{"formula": "BaNiFeF7", "sg": "Cc", "xc": "r2SCAN+U and HSE06", "remark": "signs depend on the cell's orientation", "piezoelectric tensor component e31 [C/m2]": 0.12, "piezoelectric tensor component e32 [C/m2]": -0.15, "piezoelectric tensor component e33 [C/m2]": -0.17, "piezoelectric tensor component e35 [C/m2]": -0.01}
{"formula": "zircon-type TaBO4", "case": "at a temperature of 600 K", "xc": "DFT-r2SCAN", "wavenumber below which modes carry 50% of the heat in a polycrystal with 100 nm grains [cm-1]": 116, "wavenumber below which modes carry 90% of the heat in a polycrystal with 100 nm grains [cm-1]": 383}